Simulation summary

[r²SCAN+rVV10 on rescaled PBEsol geometries] Rh (rhodium) (#225), loosely packed step along the [11-2] direction on the (111) facet, not reconstructed, height of one monolayer (remark: this method missed its lab check; run without spin, though a magnetic state lies lower): ratio of this step's formation energy per length to that of the close-packed B-type step with a triangular microfacet = 1.20, formation energy per unit step length extrapolated to the non-interacting step limit from terrace widths between 5.3 and 13.3 Å = 224.8 meV/Å
[DFT (PBEsol)] TiN (titanium nitride) (#225), [011]-oriented step edge on the (100) face, not reconstructed, height of one monolayer (remark: the same calculation in r2SCAN+rVV10 missed its lab check): step energy ratio β/β_[010] (per unit length) = 1.49, formation energy per unit step length extrapolated to the non-interacting step limit from terrace widths between 4.5 and 13.4 Å = 349.2 meV/Å